{"compound": "HfPt7", "space_group": "I4/mmm, No. 139", "method": "PBEsol", "remark": "without LO-TO splitting", "highest optical phonon frequency at Γ [cm-1]": 183}
{"compound": "Ti3TaMn2", "space_group": "P4/mmm, No. 123", "method": "PBEsol", "remark": "without LO-TO splitting", "highest optical phonon frequency at Γ [cm-1]": 326}
{"compound": "Mg3La4Ge", "space_group": "P4/mmm, No. 123", "method": "PET-MAD-S 1.6 (machine-learned potential)", "remark": "without LO-TO splitting", "highest optical phonon frequency at Γ [cm-1]": 194}
{"compound": "Hf2ZrS3Se3", "space_group": "P31m, No. 157", "method": "MACE-MPA-0+D3(BJ) (machine-learned potential)", "remark": "without LO-TO splitting", "highest optical phonon frequency at Γ [cm-1]": 306}
{"compound": "IrPdZnSn", "space_group": "I-4m2", "method": "PBEsol", "remark": "without LO-TO splitting", "highest optical phonon frequency at Γ [cm-1]": 186}
{"compound": "LaZrNi2Ge2", "space_group": "P-3m1, No. 164", "method": "PET-OMat-S (machine-learned potential)", "remark": "without LO-TO splitting", "highest optical phonon frequency at Γ [cm-1]": 229}
{"compound": "Sc5MoN6", "space_group": "C2/m, No. 12", "method": "PBEsol", "remark": "without LO-TO splitting", "highest optical phonon frequency at Γ [cm-1]": 616}
{"compound": "MgSc5Ir4", "space_group": "P4/mmm, No. 123", "method": "PBEsol", "remark": "without LO-TO splitting", "highest optical phonon frequency at Γ [cm-1]": 345}
{"compound": "Ba6Pd2Zn", "space_group": "P-31m, No. 162", "method": "MACE-MPA-0 (machine-learned potential)", "remark": "without LO-TO splitting", "highest optical phonon frequency at Γ [cm-1]": 95}
{"compound": "In3P2As", "space_group": "P63mc, No. 186", "method": "PBEsol", "remark": "without LO-TO splitting", "highest optical phonon frequency at Γ [cm-1]": 326}
{"compound": "In5AlAs3Sb3", "space_group": "Amm2, No. 38", "method": "SevenNet-l3i5 (machine-learned potential)", "remark": "without LO-TO splitting", "highest optical phonon frequency at Γ [cm-1]": 184}
{"compound": "Ag2AlBO4", "space_group": "I-4, No. 82", "method": "MACE-MPA-0 (machine-learned potential)", "remark": "without LO-TO splitting", "highest optical phonon frequency at Γ [cm-1]": 866}